First-principles data

Within r2SCAN+D3(BJ)-ATM, substitutional Ti on the Zr site in tetragonal ZrS [P4/nmm] (1 out of 16) is found to have an electronic DOS in a window of about ±0.4 eV centered on the Fermi energy of 0.581 states/eV per atom.
Within r2SCAN, rhombohedral RuFeK2O6 [R3m] is found to have an electronic DOS in a window of about ±0.4 eV centered on the Fermi energy of 0.203 states/eV per atom, a spin polarization P close to the Fermi level of 8.00 % and a maximum site-projected spin moment of 1.707 μ_B.